formula & symmetry & case & theory & result \\
\hline
Cs$_8$O & #87 & - & DFT (r2SCAN) & V/N 101.9 Å³ per atom \\
BaAg$_4$Cd & #187 & - & DFT (r2SCAN) & heat of formation -0.19 eV per atom \\
Th$_3$Si$_2$Se & #71 & spin-orbit: if heavy & Ziman's formula (on r²SCAN's electron-phonon coupling, with PBEsol's spin-orbit correction) & phonon-limited TCR at 300 K (r2SCAN, including any SOC correction) 0.365 % per K \\
Cs2PdI2Cl4 & I4/mmm & - & AMSET without the carriers' screening of phonons (r²SCAN's bands fitted to HSE06's, with spin-orbit coupling) & hole mobility at 300 K (AMSET) 4 cm2/V·s; (S²σ)_max for hole doping (AMSET, T = 300 K) 2.5 μW/(cm K²); Seebeck coefficient calculated with AMSET at 300 K and a hole concentration of 10¹⁹ cm⁻³ 357 uV/K; peak p-type ZT at 300 K with an assumed lattice thermal conductivity 0.06; μ$_h$ (AMSET, 300 K, second-best axis) 3 cm2/V·s; inverse hole lifetime due to polar phonons in the impurity-free crystal at 300 K 274.4 per ps \\